Simulation summary

RPBE at r2SCAN's lattice run on β-silicon nitride, P_{Si}, Cs geometry, charge q = -1 (remark: further local modes may be missing) finished: mean distance from P to 3 N neighbours (for the defect's P) = 1.765 Å